zirconium silicide ZrSi2 (space group Cmcm, No. 63), Cl interstitial migration, in its equilibrium configuration Cl kicks out a host Si atom and occupies its site | r2SCAN+rVV10 on rescaled r2SCAN geometries (remark: not checked against measurements; reaching this path from the most stable site may cost more) | diffusion barrier in the (010) plane without zero-point correction 1.26 eV | energy barrier to diffusion parallel to the (010) plane with zero-point vibrational energy from r2SCAN 1.25 eV
titanium silicide TiSi2 (space group Cmcm, No. 63), N interstitial migration | PBEsol on rescaled r2SCAN geometries (remark: not checked against measurements; an unconverged hop may be higher) | diffusion barrier in the (010) plane without zero-point correction 1.10 eV | energy barrier to diffusion parallel to the (010) plane with zero-point vibrational energy from r2SCAN 1.07 eV